| Crystal | Symmetry | Functional | Energy of formation [eV per atom] |
|---|---|---|---|
| Ti4ZnInP2 | P-6m2 | MACE-MPA-0 (machine-learned potential) | -0.63 |